{"compound": "tetragonal Ra₂FeO₃I", "space_group": "P4/nmm", "method": "r2SCAN+U", "mass per unit volume [g/cm^3]": 7.23, "E_compound − E_competing phases [meV atom⁻¹]": 49}
{"compound": "hexagonal intermetallic CeIrPb", "space_group": "P6̄2m", "method": "DFT-r2SCAN", "mass per unit volume [g/cm^3]": 13.04, "E_compound − E_competing phases [meV atom⁻¹]": 26, "atomization energy per atom [eV/atom]": 5.32, "D(EF) [per eV per atom]": 0.84}
{"compound": "monoclinic cesium copper bromide CsCuBr₂", "space_group": "C2/c", "method": "r2SCAN+rVV10", "mass per unit volume [g/cm^3]": 4.63, "E_compound − E_competing phases [meV atom⁻¹]": 13, "atomization energy per atom [eV/atom]": 3.17}
{"compound": "monoclinic Tm(OH)₃", "space_group": "Cc", "method": "optB86b-vdW", "mass per unit volume [g/cm^3]": 5.55, "E_compound − E_competing phases [meV atom⁻¹]": 24, "observed": "Tm(OH)3 (P63/m): density 6.28 g/cm³"}